| crystal | space group | system | theory | remark | result |
|---|---|---|---|---|---|
| scheelite-type ZrGeO4 | - | at 10 gigapascals | PET-OMAD-S (machine-learned potential) | - | elastic constant C44 83.39 GPa; Poisson's ratio from the Hill-averaged bulk and shear moduli 0.336; polycrystalline longitudinal elastic wave velocity v_l 7.857 km/s; transverse acoustic velocity v_T in polycrystalline form 3.909 km/s; Debye temperature from elastic constants 607.0 K |
| Ca2YAgSe4 | P2/m | - | DFT (PBEsol) | - | Debye temperature from elastic constants 272.2 K |
| trigonal MoSiGe | P3_212, no. 153 | at 6 gigapascals | DFT (PBEsol) | - | average volume per atom 13.6 Å3/atom |
| cubic TaPt3 | Pm-3m, no. 221 | cell parameters taken from TaRu3 | r2SCAN meta-GGA | - | calculated E_gap 0.00 eV |
| CH2ClF | P21 | at 2 GPa | rVV10 | - | minimum optical phonon frequency ω_min at the Γ point (imaginary modes negative) 78.57 cm-1 |
| cubic Nb4Rh4Sn3Sb | P-43m, no. 215 | (111) in-plane biaxial strain of +1% | DFT (PBEsol) | - | minimum optical phonon frequency ω_min at the Γ point (imaginary modes negative) 74.54 cm-1 |
| triclinic Ag2Zn2In2TeSe5 | P1, no. 1 | - | HISS | - | average volume per atom 27.0 Å3/atom |
| trigonal KPbTlBr6 | P312, no. 149 | - | DFT-LDA | - | calculated smallest direct gap 1.544 eV |
| orthorhombic ordered Ga0.2Al0.8N | Immm, no. 71 | +3% [010] uniaxial strain | r2SCAN meta-GGA | - | unit-cell parameter a 2.858 Å; unit-cell edge length b 4.197 Å; c lattice constant 14.30 Å; calculated density 4.797 g/cc; average nearest-neighbor distance ⟨d_NN⟩ 2.011 Å; d_min(Ga–first shell) 2.064 Å |
| In2Al2GaP4As | Imm2 | - | SevenNet-l3i5 (machine-learned potential) | - | formation energy -0.42 eV/atom |
| ZnSc2SnN4 | I-4 | - | WC | doubtful: it includes the strain energy of another functional's geometry | formation energy -0.88 eV/atom |
| 1T-Gd2CCl2 | P-3m1 | - | HSE06+D3(BJ) | - | minimum optical phonon frequency ω_min at the Γ point (imaginary modes negative) 88.80 cm-1 |